Simulation summary

compound; space group; system; theory; remark; result
ordered Hf0.5Ti0.5Ge; Pmma; -; MACE-MPA-0 (machine-learned potential); -; formation energy -0.44 eV/atom
ZrSnO4; C2; (001) biaxial strain, ε = +1.5%; LAK; doubtful; harmonic mean of the directional hole effective masses 3.432 mₑ
SnSSe; P-3m1; -; PBE+D3(BJ); -; "Hill-averaged shear modulus G_H 21.34 GPa; E_Hill 53.18 GPa; c11 113.7 GPa; c12 31.64 GPa; c13 15.54 GPa"
Al2InN3; P-3m1; -; CHGNet 0.3.0 (machine-learned potential); -; atomic volume 10.1 Å³ per atom
In2AlAs2Sb; P3m1; at 4 GPa; WC; -; calculated band gap E_g 0.00 eV
GaSc4Al2N7; I4mm; -; PBE; -; "lattice parameter along the a axis 3.129 angstrom; unit cell dimension c 30.18 angstrom; crystallographic density D_x 4.514 g/cc; nearest-neighbor distance averaged over all atoms 2.075 angstrom; distance from nitrogen to the closest atom in its first coordination shell 1.963 angstrom; largest N–ligand distance in the first coordination shell 2.363 angstrom"
2H-silver gallate; -; (0001) biaxial strain, ε = -2.4%; PBE+D3; -; electron effective mass 0.30 mₑ
Sr2TiNbO6; P4/mmm; -; MACE-MPA-0 (machine-learned potential); -; min. optical phonon freq. at Γ (imag. as negative) 72.71 cm^-1